Computed values

intermetallic UPd4Sn (space group F-43m, no. 216) by optB88-vdW → atomic volume 18 Å³/atom
Mn6Al2O (manganese aluminum oxide) (space group P-3m1, no. 164) by r²SCAN → atomic volume 14 Å³/atom
BaVO3 (barium vanadium oxide) (space group Cmmm, no. 65) by r2SCAN+rVV10 → atomic volume 12 Å³/atom
intermetallic W5Mo (space group C2/m, no. 12), biaxially strained by +1.2% in the (100) plane by r²SCAN → atomic volume 16 Å³/atom